Simulation summary

According to r2SCAN, Rh3Ru2 (space group C2/m, no. 12) has an optical dielectric constant (real part, 633 nm) of -36 and an imaginary part of the dielectric function at 633 nm of 43.

At the r2SCAN level, BaCa2Au4 (space group Immm) shows an optical dielectric constant (real part, 633 nm) of -3.4 and an imaginary part of the dielectric function at 633 nm of 14.

According to r2SCAN, Sn3Pt2NiSc3 (space group P-62m, no. 189) has an optical dielectric constant (real part, 633 nm) of 6.8 and an imaginary part of the dielectric function at 633 nm of 22.

According to r2SCAN, Cr2W3V (space group P4/mmm, no. 123) has an optical dielectric constant (real part, 633 nm) of 5.9 and an imaginary part of the dielectric function at 633 nm of 28.

At the r2SCAN level, Sn3Pt4ScLa2 (space group P-4m2, no. 115) shows an optical dielectric constant (real part, 633 nm) of 0.57 and an imaginary part of the dielectric function at 633 nm of 13.

At the r2SCAN level, RhAuSe4 (space group C2/m, no. 12) shows an optical dielectric constant (real part, 633 nm) of 2.4 and an imaginary part of the dielectric function at 633 nm of 28.

According to r2SCAN, AuCo2Si4 (space group R-3m, no. 166) has an optical dielectric constant (real part, 633 nm) of -1.0 and an imaginary part of the dielectric function at 633 nm of 12.

At the r2SCAN level, CaMgNiGe2 (space group I-4m2) shows an optical dielectric constant (real part, 633 nm) of 2.9 and an imaginary part of the dielectric function at 633 nm of 15.

According to r2SCAN, Au6PtSc2 (space group C2/m, no. 12) has an optical dielectric constant (real part, 633 nm) of 1.4 and an imaginary part of the dielectric function at 633 nm of 18.

At the r2SCAN level, Zn5Ag5Sr2 (space group Pmmm, no. 47) shows an optical dielectric constant (real part, 633 nm) of -15 and an imaginary part of the dielectric function at 633 nm of 9.7.

At the r2SCAN level, V6CoAl (space group Pm-3) shows an optical dielectric constant (real part, 633 nm) of -9.7 and an imaginary part of the dielectric function at 633 nm of 34.

At the r2SCAN level, AgYCaGe (space group F-43m, no. 216) shows an optical dielectric constant (real part, 633 nm) of 2.8 and an imaginary part of the dielectric function at 633 nm of 13.